First-principles data

Si2H6 adsorbed on the Mo(110) surface precovered with 7.1 × 10^14 F atoms/cm² (1.12 nm² cell) was studied in optB88-vdW//rev-vdW-DF2 (remark: the same calculation in rev-vdW-DF2 missed its lab check on clean surfaces; the layer rearranges into a higher form than its reference, and a lower one may exist; an adsorbate has partly split; an adsorbed state may be short-lived; it may split as it lands), where its surface binding energy of the adsorbate, E_b (negative if bound) equals -2.15 eV.

Within rev-vdW-DF2, the Si3H8 adsorbate on the Si termination of TiSi2(111) (C54 structure) with an existing chlorine adlayer of 10.3 atoms nm⁻² (1.36 nm² cell) (remark: this method missed its lab check on clean surfaces; the surface itself rearranges; the layer rearranges into a lower form than its reference; an adsorbed state may be short-lived; it may split as it lands; the layer has a lower arrangement that the search missed; may include a further rebuilding of the surface) is found to have a surface binding energy of the adsorbate, E_b (negative if bound) of -0.36 eV.

Within rev-vdW-DF2//r2SCAN+rVV10, HfCl4 on the fully Ge–H terminated Ge(110) surface (coverage 0.74 per nm², intact) (remark: not checked against measurements) is found to have an adsorption energy, negative when adsorption is favourable of -0.35 eV.

Al(CH3CH(CH2)CH3)Br2* on Al-terminated γ-TiAl(110) was studied in RPBE//rev-vdW-DF2 (remark: the same calculation in rev-vdW-DF2 missed its lab check), where its surface binding energy of the adsorbate, E_b (negative if bound) equals -0.81 eV and its energy of formation from Al(s), HBr(g), CH4(g) and H2(g) equals 0.24 eV.

tBuOH adsorbed on bare NiSi(010), in the setting Pnma, whose b is the shortest axis (coverage 0.89 per nm², intact) was studied in vdW-DF2 (remark: not checked against measurements; the thin slab distorts; the surface is metastable, as it has a lower form), where its adsorption energy, negative when adsorption is favourable equals -0.72 eV.

Within rev-vdW-DF2, CH3CH(CH3)NC(CH3)NC(CH3)CH3 adsorbed on Cu(111) (remark: this method missed its lab check) is found to have a surface binding energy of the adsorbate, E_b (negative if bound) of -1.03 eV and a formation energy referenced to gas-phase CH4, NH3 and H2 of 6.87 eV.

Within r2SCAN+rVV10, AlCl3 adsorbed on Si0.5Ge0.5(100)-(2×1), with one Cl on each dimer atom (coverage 0.82 per nm², intact) (remark: not checked against measurements; one random arrangement of the alloy; counts from the monomer, though the vapour can be largely dimers) is found to have an adsorption energy, negative when adsorption is favourable of -0.62 eV.

Within HSE06-D3//r2SCAN+rVV10, WOCl4 adsorbed on Si(100)-(2×1) with one OH and one H per dimer, all OH on the same side of the row (coverage 0.85 per nm², intact) (remark: not checked against measurements; the gap nearly closes, so it's sensitive to the cell and method) is found to have an adsorption energy, negative when adsorption is favourable of -1.36 eV.

SiBr2Cl2 on Si-terminated hexagonal MoSi2(10-11) was studied in r2SCAN+rVV10//rev-vdW-DF2 (remark: the same calculation in rev-vdW-DF2 missed its lab check), where its surface binding energy of the adsorbate, E_b (negative if bound) equals -0.51 eV and its reaction energy of formation from gaseous HCl, SiH4, HBr and H2 equals -3.73 eV.

Within HSE06-D3//r2SCAN+rVV10, BF3 adsorbed on amorphous Al2O3 with 7.2 F per nm² (coverage 0.90 per nm², intact) (remark: not checked against measurements; one small patch, and a learned potential made the glass; the surface is metastable, as it has a lower form; a bond of the surface opens) is found to have an adsorption energy, negative when adsorption is favourable of -1.34 eV.

SiH2(NEt2)2 adsorbed on hydroxylated monoclinic HfO2(-111), with 2.3 terminal OH and 2.3 bridging OH per nm² (coverage 0.57 per nm², intact) was studied in rev-vdW-DF2//r2SCAN+rVV10 (remark: not checked against measurements), where its adsorption energy, negative when adsorption is favourable equals -0.94 eV.

Within rev-vdW-DF2//r2SCAN+rVV10, SiH2Cl2/chlorinated rutile-TiO2(110) (Cl_t 2.6 nm⁻², Cl_br 2.6 nm⁻²) (coverage 0.87 per nm², intact) (remark: not checked against measurements; depends on the slab's thickness; at best metastable, as a reacted form is lower in r2SCAN+rVV10) is found to have an adsorption energy, negative when adsorption is favourable of -0.59 eV.